First-principles data

| compound | symmetry | theory | polaron effective mass mp* (holes) [m0] |
|---|---|---|---|
| Cu2Ga2SeS3 | C2, No. 5 | DFT (r2SCAN) | 0.69 |
| InAlN2 | I-42d, No. 122 | DFT (r2SCAN) | 1.6 |